DFT results

According to DFT (r2SCAN), Fe2MnS4 [I-4] (start: r²SCAN) has a band gap of the r2SCAN starting point for G0W0 of 0.69 eV.